Within r2SCAN, YVMnSi2 (I-4m2) is found to have a shear modulus of 61.0 GPa, a Young's modulus of elasticity of 153 GPa, a Poisson coefficient of 0.25, a mass density of 4.95 g cm⁻³, a modulus of hydrostatic compression of 102 GPa and a universal anisotropy factor A_U of 1.3.
Ir2PdGa3 (P4/mmm) was studied in r2SCAN, where its Re(ε) at 633 nm equals -2.7 and its ε″(633 nm) equals 13.
LaFe4Cm3O12 (Pm) was studied in r2SCAN+U shifted to the HSE06 gap, where its real part of the refractive index for E ∥ b at 589 nm equals 2.35, its n(589 nm) at 31° from the a axis equals 2.38 and its n at 589 nm along the indicatrix axis 31° from the crystallographic c axis equals 2.38.
Within r2SCAN, CaCePa2O8 (I-4m2) is found to have a shortest Pa–O bond length of 2.29 Å, a shortest Ce–O bond length of 2.35 Å and a shortest Ca–O bond length of 2.41 Å.
Within r2SCAN+rVV10, PbIn2I8 (C2/m) is found to have an energy above the convex hull of 28 meV atom⁻¹, a cohesive energy of 2.44 eV/atom, a mass density of 4.97 g cm⁻³ and a formation enthalpy with spin-orbit coupling of -0.587 eV/atom.
Sc3Pd2PtGa3 (P-62m) was studied in r2SCAN, where its 400–700 nm absorption cross section per volume of a sphere in water in the small-particle limit equals 15 μm²/μm³ and its 700–1350 nm absorption cross section per volume of a sphere in water in the small-particle limit equals 5.2 μm²/μm³.
Within r2SCAN, Sc2RuCuGa4 (Amm2) is found to have a ruthenium electric field gradient (V_zz) of -2.58 ×10²¹ V/m², an EFG asymmetry parameter η at the Ru site of 0.41, a magnitude of the Ru quadrupole coupling constant of 28.7 MHz, a highest Ru NQR frequency of 8.33 MHz, a copper electric field gradient (V_zz) of 3.58 ×10²¹ V/m² and an EFG asymmetry parameter η at the Cu site of 0.32.
Within r2SCAN, La2ScSn (P4/mmm) is found to have a maximum sphere-projected spin moment of 0.50 μ_B.
BaCaPtSi3 (Fmmm) was studied in r2SCAN, where its interband ε_2 at 0.5 eV equals 39, its interband ε_2 at 0.75 eV equals 32, its interband ε_2 at 1 eV equals 17, its interband ε_2 at 1.25 eV equals 12, its interband ε_2 at 1.5 eV equals 12 and its interband ε_2 at 2 eV equals 9.0.
Within r2SCAN+U, CuNiP2O7 (C2) is found to have a Pugh's ratio B/G of 2.28, a P-wave velocity V_P of 7.07 km/s, a speed of sound (transverse waves) of 3.72 km/s, a mean sound velocity v_m of 4.16 km/s, a Debye temperature of 563 K and a κ_min of 1.7 W m⁻¹ K⁻¹.
Within r2SCAN, YFeB14 (Imma) is found to have a cell volume per atom of 8.0 Å3/atom.
Within r2SCAN+U, orthorhombic ilvaite (CaFe3Si2O8(OH)) is found to have an electron DOS mass m_de of 10 m₀, an effective conduction band density of states (300 K) of 8.1e+20 cm^-3, an energy offset of the next same-spin conduction band of 0.00 eV, a m_h of 17 m₀, an effective hole mass for density of states calculations of 15 m₀ and a N_V (300 K) of 1.5e+21 cm^-3.
Within r2SCAN shifted to the HSE06 gap, Yb2Zn(SO4)2(TeO3)2 (P-1) is found to have a n at 589 nm along the indicatrix axis 24° from the crystallographic c axis of 1.67, a n(589 nm) at 42° from the a axis of 1.74 and a n(589 nm) at 48° from the a axis of 1.74.
TiSnF6 (P2/c) was studied in r2SCAN+rVV10, where its 3d-projected electron count per Ti site in the occupied bands equals 1.7, its band center ε_3d − E_VBM of occupied Ti states equals -4.43 eV, its 5s-projected electron count per Sn site in the occupied bands equals 1.8, its band center ε_5s − E_VBM of occupied Sn states equals -2.30 eV, its 5p-projected electron count per Sn site in the occupied bands equals 0.7 and its band center ε_5p − E_VBM of occupied Sn states equals -3.28 eV.
Within r2SCAN+rVV10, La4BiSe3 (Pmmm) is found to have a reflectivity at 450 nm of 25 %, a reflectivity at 550 nm of 24 %, a reflectivity at 633 nm of 20 % and a reflectivity at 650 nm of 19 %.
Mn2ZrF8 (C2/m) was studied in r2SCAN+U, where its manganese electric field gradient (V_zz) equals -3.01 ×10²¹ V/m², its EFG asymmetry parameter η at the Mn site equals 0.94, its magnitude of the Mn quadrupole coupling constant equals 24.0 MHz, its highest Mn NQR frequency equals 6.42 MHz, its zirconium electric field gradient (V_zz) equals 7.14 ×10²¹ V/m² and its EFG asymmetry parameter η at the Zr site equals 0.26.
Within r2SCAN+U+rVV10, NaCa2MnCl8 (P2/m) is found to have an electron effective mass m_e* along the b direction of 9.3 m₀.
Within r2SCAN, BaCaNb4O12 (P4/mmm) is found to have a shortest Nb–O bond length of 1.95 Å, a shortest Ca–O bond length of 2.74 Å and a shortest Ba–O bond length of 2.80 Å.
ThAgAsO (P4/nmm) was studied in r2SCAN + spin-orbit coupling, where its energy separation of the spin-split valence bands equals 0.00 meV, its k-linear spin-splitting coefficient of the valence band equals 0.00 eV Å, its CB spin splitting equals 0.00 meV and its linear spin-splitting coefficient of the conduction band equals 0.00 eV Å.
LiCa2LaSe4 (P2/m) was studied in r2SCAN+rVV10, where its energy above the convex hull equals 42 meV atom⁻¹, its cohesive energy equals 4.77 eV/atom and its mass density equals 4.33 g cm⁻³.
Within r2SCAN, LiIrCdH6 (F-43m) is found to have a 5d-projected electron count per Ir site in the occupied bands of 8.2, a band center ε_5d − E_VBM of occupied Ir states of -1.81 eV, a 4d-projected electron count per Cd site in the occupied bands of 10, a band center ε_4d − E_VBM of occupied Cd states of -7.06 eV, a 1s-projected electron count per H site in the occupied bands of 1.3 and a band center ε_1s − E_VBM of occupied H states of -2.97 eV.
Ti2WGa2 (P4/mbm) was studied in r2SCAN, where its 400–700 nm absorption cross section per volume of a sphere in water in the small-particle limit equals 12 μm²/μm³ and its 700–1350 nm absorption cross section per volume of a sphere in water in the small-particle limit equals 6.2 μm²/μm³.
Ca3SiH2 (Cmcm) was studied in r2SCAN, where its mean atoms-in-molecules (AIM) charge on Ca equals 1.38 e, its mean atoms-in-molecules (AIM) charge on Si equals -2.57 e and its mean atoms-in-molecules (AIM) charge on H equals -0.78 e.
Within r2SCAN, Ca2Pd3ZnGa4 (P-4m2) is found to have an average Bader volume per Ca atom of 14.2 Å³, an average Bader volume per Pd atom of 23.9 Å³, an average Bader volume per Zn atom of 17.5 Å³ and an average Bader volume per Ga atom of 17.9 Å³.